Compound  Case  Theory  Remark  Binding energy per atom relative to free atoms (positive = bound) [eV]
adsorbed tin cluster of 2 atoms on single-layer MoTe2  lowest form found, unreacted with the surface  PBEsol  the same calculation in r2SCAN+rVV10 missed its lab check; the program warned about an electronic state  2.17
6-atom Pt nanocluster on a single-layer 1T-PtSe2 nanosheet  lowest form found, unreacted with the surface  rev-vdW-DF2  the same calculation in r2SCAN+rVV10 missed its lab check; rests on an intact structure that is metastable against reacting with the surface; the program warned about an electronic state  4.26